r2SCAN gives the (01-14) surface of TiNbIr2B5 in P-3m1 a WF of 4.67 eV.
r2SCAN gives the (110) surface of NiIr3 in I4/mmm a WF of 4.94 eV.
r2SCAN gives the (001) surface of YHf2Au7 in P4/nmm a WF of 4.09 eV.
r2SCAN predicts that the (001) face of TiTaAl2 intermetallic in Pmmn has a WF of 4.88 eV.
r2SCAN gives the (102) surface of KCu4Se3 in P4/mmm a WF of 4.58 eV.
r2SCAN predicts that the (114) face of TaPd12Al3 intermetallic in P4/mmm has a WF of 4.82 eV.
r2SCAN predicts that the (10-12) face of Er2RhSi3 (erbium rhodium silicide) in P6_3/mmc has a WF of 3.38 eV.
r2SCAN+D4 predicts that the (010) face of ZrSb3 (zirconium antimonide) in Pmc2_1 has a WF of 4.55 eV.
r2SCAN gives the (131) face of BaCu4Ag intermetallic in Cmmm a WF of 2.89 eV.
r2SCAN predicts that the (201) surface of LaNi2Zn3 in Pnma (no spin) has a WF of 3.92 eV.
r2SCAN gives the (102) face of NaWO3 (sodium tungsten oxide) in P4/mbm a WF of 3.07 eV.
PBEsol gives the (111) face of HfZn intermetallic in Pm-3m a WF of 4.03 eV.
r2SCAN predicts that the (021) face of Pd4Hg5Sb (palladium mercury antimonide) in Cmmm has a WF of 4.52 eV.
r2SCAN gives the (112) surface of Ta2NbRe2 in I4/mmm a WF of 4.27 eV.
r2SCAN predicts that the (001) surface of Cu2RhSiTe4 in I-42m has a WF of 4.69 eV.
r2SCAN gives the (105) face of Zr2TiN (zirconium titanium nitride) in Immm a WF of 3.18 eV.
r2SCAN predicts that the (0001) surface of Pb3Zr6N4 in P63/mmc has a WF of 4.67 eV.
r2SCAN gives the (112) surface of Hf4MnOs2Ir in P4/mmm (no spin) a WF of 4.49 eV.
r2SCAN predicts that the (101) face of Zr5Pt2In4 intermetallic in Cmmm has a WF of 4.18 eV.
r2SCAN gives the (112) face of ordered Hf0.5Ti0.5Rh in I4/mmm a WF of 4.08 eV.
r2SCAN gives the (130) face of Pt2CuB (platinum copper boride) in Immm a WF of 5.29 eV.
r2SCAN+rVV10 predicts that the (10-10) face of ReN2H in P6_3mc has a WF of 4.19 eV.
r2SCAN gives the (0001) face of NaZr6Ni3As7 (sodium zirconium nickel arsenide) in P-6m2 (treated as non-magnetic) a WF of 1.85 eV.
r2SCAN gives the (101) face of Zr3NbMoMnGe3 in P2_12_12_1 a WF of 3.76 eV.